Calculated properties

According to r²SCAN+rVV10 shifted to the HSE06 gap, C22H8F8 (space group P-1) has a refractive index at 589 nm in a direction 19° from the b axis of 1.52, a refractive index for 589 nm light polarised at an angle of 27° to the a-axis of 1.99 and a n(589 nm) at 35° from c of 2.32.
At the DFT (r2SCAN) level, NiIrCu14 (space group Amm2) shows a smallest copper–copper separation d_min of 2.51 angstrom, a shortest Ni–Cu distance of 2.52 angstrom and a shortest Ir–Cu distance of 2.54 angstrom.